Calculated properties

formula & case & theory & remark & net Ni growth per cycle (100 °C) [atoms/nm²] & net Si growth per cycle (100 °C) [atoms/nm²] \\
\hline
thermal ALD cycle Ni(CO)$_4$ → purge → SiH$_2$Cl$_2$ → purge for NiSi on the Ni/Si-terminated (111) surface of NiSi & doses: 10 Pa for 2 s then 100 Pa for 10 s, with 5 s purges & a mean-field microkinetic model on optB88-vdW//rev-vdW-DF2 (worse than guessing on published processes) & this model missed its lab check; growth from the precursor alone may be false; the model has no sink for the precursor's carbon, so any that stays limits growth; no growth of NiSi, with solid C favoured; that may be false, as this functional puts deposition too far uphill & 0.00 & 0.00 \\